crystal	symmetry	system	theory	average DOS within approximately ±0.4 eV of the Fermi level [states/eV per atom]	spin polarization ratio near the Fermi energy [%]	net μ$_{spin}$ per cell [Bohr magnetons]	maximum site-projected spin moment [Bohr magnetons]
PtIn$_{2}$	Fm$\bar{3}$m, no. 225	Mn$_{Pt}$ center, site fraction 1/8	r2SCAN	0.389	-4.91	3.636	3.847